Calculated properties

LiBa2AgAs2 (P-6m2) by DFT-r2SCAN -> mean atomic volume 28 Å3/atom
CsCuSe (Cmcm) by DFT-PBEsol -> ε(0) 6
Al2CaRu (P4/mmm) by WC -> formation enthalpy -0.4 eV/atom
AlRu2Sn (P4/mmm) by SCAN -> density of states N(E) averaged over approximately EF ± 0.4 eV 0.463 states/eV per atom
Cu4S3Se5Si2Zn2 (P1), +4.5% shear strain between [001] and [100] by SG4 -> strain energy 3.197 meV per atom, shear stress 1.169 GPa
Ca2CdSe6Zn3 (P3m1) by PET-OMat-S (machine-learned potential) -> mean atomic volume 28 Å3/atom
CrVO4-type AlO4P by DFT-r2SCAN -> computed smallest direct gap 6.250 eV
CaZn (Pm-3m) by AM05 (remark: without LO-TO splitting) -> highest optical phonon frequency at Γ 165 cm^-1